{"compound": "HfK2PoO6", "space_group": "Fm-3m", "method": "DFT-PBEsol", "formation energy from the elements [eV/atom]": -2.00}